The titanium-yttrium pair (TiZr–YZr) in monoclinic ZrO2 (charge -1, atom: Ti with 7 O at 1.82 to 2.54 Å, part of the defect) was studied in HSE06 ΔSCF on r2SCAN geometries (remark: such values missed their lab check, which had only other elements), where its Ti 2p BE shift referenced to the titanium-on-zirconium defect with charge 0 equals -0.25 eV.
Within PBEsol ΔSCF on r2SCAN geometries, a chromium-on-titanium substitution (CrTi) in tetragonal SrTiO3 (charge +2, atom: Ti with 6 O at 1.82 to 2.21 Å, 3.9 Å from the defect) (remark: such values missed their lab check, which had only other elements; metastable, as the same atoms form a lower defect) is found to have a Ti 2p core-level shift (CLS) referenced to the ideal bulk crystal of -0.06 eV.
The titanium-hydrogen pair (Ti_Mg–H_i) in MgO (charge +1, atom: Ti with 1 H at 1.56 Å and 6 O at 2.08 to 2.10 Å, part of the defect) was studied in PBEsol ΔSCF on r2SCAN geometries (remark: such values missed their lab check, which had only other elements), where its Ti 2p BE shift referenced to the titanium-on-magnesium defect with charge +2 equals -1.77 eV.
Within HSE06 ΔSCF on r2SCAN geometries, the titanium-fluorine pair (Ti_Si–F_i) in 4H-SiC (4H polytype, charge +1, on the Si site with 4 C at 1.88 to 1.89 Å, atom: Ti with 1 F at 1.86 Å, 4 C at 1.99 to 2.11 Å and 3 Si at 2.55 Å, part of the defect) (remark: such values missed their lab check, which had only other elements) is found to have a Ti 2p BE shift referenced to the titanium-on-silicon defect with charge 0 of 0.27 eV.
The boron-titanium pair (BSi–TiSi) in beta-Si3N4 (charge -1, atom: Ti with 5 N at 1.85 to 2.77 Å, part of the defect) was studied in PBEsol ΔSCF on r2SCAN geometries (remark: such values missed their lab check, which had only other elements), where its Ti 2p BE shift referenced to the titanium-on-silicon defect with charge 0 equals -0.59 eV.
Within r2SCAN ΔSCF, a bismuth-on-titanium substitution (BiTi) in anatase TiO2 (space group I41/amd) (charge -1, atom: Ti with 6 O at 1.91 to 2.01 Å, 3.2 Å from the defect) (remark: such values missed their lab check, which had only other elements) is found to have a Ti 2p core-level shift (CLS) referenced to the ideal bulk crystal of -0.57 eV, an initial-state term of ΔE_B(Ti 2p) (defective minus perfect crystal) of -0.33 eV and a core-hole screening component of the titanium 2p XPS chemical shift vs. the defect-free crystal of -0.24 eV.
A Ti atom (bonded to 1 O at 1.97 Å and 5 N at 2.10 to 2.15 Å; 2.0 Å from the defect's centre; in the electrode's outer plane) at an O vacancy (2.0 Å into the amorphous ZrO2 from the electrode's outer plane) in a stack of TiN(001)/a-ZrO2/TiN(001) stack with 5.2 extra O atoms per nm² was studied in LAK ΔSCF on r2SCAN geometries (remark: atoms' shifts narrowly missed their lab check; one small model of the interface; includes a wider rearrangement of the stack; atoms move off their sites; the defect has rebonded away from its first site), where its Ti 2p core-level shift relative to the same atom in the defect-free structure equals -0.13 eV.
Titanium in an interstitial position (Ti_i) in monoclinic HfO2 (charge 0, atom: Ti with 6 O at 2.05 to 2.62 Å and 3 Hf at 2.49 to 2.84 Å, part of the defect) was studied in PBEsol ΔSCF on r2SCAN geometries (remark: such values missed their lab check, which had only other elements; the ground state's spin is unsure; less sure, as charge may have moved towards the hole), where its Ti 2p BE shift referenced to the titanium-on-hafnium defect with charge 0 equals -4.84 eV.